DFT results

We ran r2SCAN+U on InCrF₆ in #148 and found that its mean electron mass is 1.90 electron masses. We ran DFT (r2SCAN) on YRhGe in #189 and found that its reflectance (450 nm) is 41 %, its reflectance (550 nm) is 45 %, its reflectance (633 nm) is 43 % and its reflectance (650 nm) is 43 %.